First-principles data

compound, symmetry, system, method, remark, result
homogeneous gas reaction SiH3CH3 + SiH2 → CH3SiH2SiH3 (bond insertion), -, -, ωB97M-V//ωB97X-D3(BJ), -, Eckart-barrier tunneling enhancement factor at the highest saddle point at 100 °C 1; Eckart-barrier tunneling enhancement factor at the highest saddle point at 200 °C 1; Eckart-barrier tunneling enhancement factor at the highest saddle point at 300 °C 1; Eckart-barrier tunneling enhancement factor at the highest saddle point at 400 °C 1
a-Y2O3 on a-SiO2, -, Y atom (bonded to 6 O at 2.17 to 2.45 Å; 0.3 Å into the amorphous SiO2 from the interface) in a stack, r2SCAN ΔSCF on HSE06 geometries, atoms' shifts narrowly missed their lab check; one small model of the interface; includes this model's interface dipole, Y 3d CLS vs. mean BE inside a-Y2O3 0.69 eV
bare C54 TiSi2(001) surface, -, "reaction [C6H6N]* + Hf(NMe2)4 → NMe2* + [C6H6N]Hf(NMe2)3 (Hf(NMe2)4 = tetrakis(dimethylamido)hafnium) at a full inhibitor layer of aniline (bound by aniline → C6H6N* + H*; 4.5 per nm²), 1.57 nm² cell, gas at 10 Pa", transition-state theory on r2SCAN+rVV10, "not checked against measurements; a surface atom is drawn up, over an unknown barrier; an inhibitor lifts off the surface, over an unknown barrier; from a constrained structure, not a true saddle; the final products' energy is unknown; the slab has a lower form; with estimated vibrations", "log10 of the net turnover frequency in s⁻¹ at 150 °C, neglecting competing reactions -49.3; log10 of the net turnover frequency in s⁻¹ at 250 °C, neglecting competing reactions -41.3; log10 of the net turnover frequency in s⁻¹ at 350 °C, neglecting competing reactions -35.8"
amorphous indium zinc oxide with an atomic In:Zn ratio of 1:3, -, "Zn atom (neighbours O at 1.92, 1.94 and 1.96 Å; H at 1.63 Å; nearest metal Zn at 2.85 Å; 1.63 Å from the defect) at interstitial H (charge 0; as H on metal; nearest metals Zn at 1.6 Å, Zn at 1.7 Å, Zn at 2.8 Å, In at 2.9 Å and Zn at 3.4 Å)", r2SCAN, a learned potential made the glass; the structure isn't a minimum in HSE06; the isotropic part lacks core polarization; this form is never the stable one in HSE06, contact hyperfine coupling to the Zn-67 nucleus -64.0 MHz; smallest-magnitude principal value of the ⁶⁷Zn hyperfine tensor -51.0 MHz; intermediate-magnitude principal value of the ⁶⁷Zn hyperfine tensor -53.0 MHz; ⁶⁷Zn hyperfine tensor eigenvalue of greatest magnitude -86.0 MHz
OH-terminated amorphous Al2O3 (7.2 OH nm⁻²), -, "MoO2Cl2 adsorbed on a full inhibitor layer of (dimethylamino)trimethylsilane (bound by SiMe3(NMe2) + H* → SiC3H9* + C2H7N; 2.7 per nm²), 1.11 nm² cell, gas at 10 Pa", transition-state theory on HSE06-D3(BJ)//r2SCAN+rVV10, not checked against measurements; one patch of a glass that a learned potential made; the slab has a lower form; with estimated vibrations, "log10 of the equilibrium site occupancy (fraction of sites) by the intact molecule at 400 °C, neglecting reactions -7.0"
amorphous gallium zinc oxide with an atomic Ga:Zn ratio of 1:2, -, "Zn atom (neighbours O at 2.01, 2.03 and 2.15 Å; nearest metal Zn at 2.90 Å; 1.8 Å from the defect) with the most spin in its sphere at an O vacancy (charge +1; the missing O was bonded to 4 Zn; nearest metals Zn at 1.8 Å, Zn at 2.4 Å, Zn at 2.5 Å, Zn at 2.5 Å and Ga at 3.2 Å)", LAK on r2SCAN geometries, a learned potential made the glass; this form is never the stable one in HSE06, local s spin magnetization inside the PAW sphere 0.122 electrons; on-site p spin magnetisation within the PAW radius 0.053 electrons; local d spin magnetization in the PAW sphere -0.004 electrons
amorphous In-Ga-Zn-O (In:Ga:Zn = 1:3:6), -, "In atom (bonded to 5 O; 3.93 Å from the defect) at an O vacancy (charge 0; the missing O was bonded to 1 Ga and 2 Zn; nearest metals Zn at 1.6 Å, Ga at 1.6 Å, Zn at 2.2 Å, Zn at 2.6 Å and Ga at 3.3 Å)", LAK on r2SCAN geometries, "such values missed their lab check, which had only other elements; a learned potential made the glass", QCC C_Q for In-115 147 MHz
"La-doped m-ZrO2 (P21/c, 6.25% cation substitution, 1.56% of O sites vacant for charge compensation, dopants filling successive cation planes normal to the polar-phase c axis)", -, "stress-free, Zr30La2O63 cell", HSE06, not checked against measurements, theoretical energy band gap (counting any defect levels) 5.14 eV
substitutional nitrogen impurity (N_O) in amorphous In-Ga-Zn-O of composition In:Ga:Zn = 4:2:3, -, -, HSE06, "a learned potential made the glass; not checked against measurements, and a related check on crystals missed", σ of ε(+1/-1) over sites 0.18 eV; standard deviation σ of the site-resolved (+1/-1) charge-state transition levels referenced to the valence-band maximum 0.19 eV
Al3 Ti1, "I4/mmm, no. 139", "interstitial Ti (Ti_i), D022 structure", r2SCAN, not checked against measurements; its lowest form is Ti on Al's site plus Al interstitial; uses lower magnetic states in which it wasn't relaxed, "activation volume of migration along the c axis 4.4 Å³; Vineyard prefactor of the jump rate, c-axis hop 16 THz; unstable-mode frequency (magnitude) at the saddle point for diffusion along [001] 2.8 THz"
"amorphous Si3N4, surface groups: 4.3 NH2/nm² + 4.3 NH/nm²", -, "reaction N-H* + Ru(EtCp)(dmpd) → N-Ru(EtCp)* + Hdmpd (Ru(EtCp)(dmpd) = (2,4-dimethylpentadienyl)(ethylcyclopentadienyl)ruthenium) at a full inhibitor layer of acetic acid (bound by AcOH + NH2* → C2H3O2* + NH3; 4.3 per nm²), less one molecule per cell,, 1.16 nm² cell, gas at 10 Pa", transition-state theory on ωB97M-V//r2SCAN+rVV10, "not checked against measurements; from a constrained structure, not a true saddle; its edge-sharing tetrahedra may be unusually reactive; one patch of a glass that a learned potential made; the slab has a lower form; with estimated vibrations", "log10 of the net turnover frequency in s⁻¹ at 150 °C, neglecting competing reactions -25.1; log10 of the net turnover frequency in s⁻¹ at 250 °C, neglecting competing reactions -20.4; log10 of the net turnover frequency in s⁻¹ at 350 °C, neglecting competing reactions -17.3"
"hydroxylated (101) surface of α-cristobalite SiO2, 4.9 OH nm⁻², all single silanols", -, "reaction O-H* + SiH3(NiPr2) → O-SiH3* + HNiPr2 (first ligand exchange), 1.63 nm² cell", r2SCAN+rVV10, not checked against measurements, "precursor-state adsorption energy before reaction (negative = bound) -0.82 eV; reaction energy ΔE, separated reactants → separated products -0.75 eV; E(adsorbed products) − E(separated reactants), before desorption -1.20 eV; energy needed to release the adsorbed product into the gas phase 0.45 eV"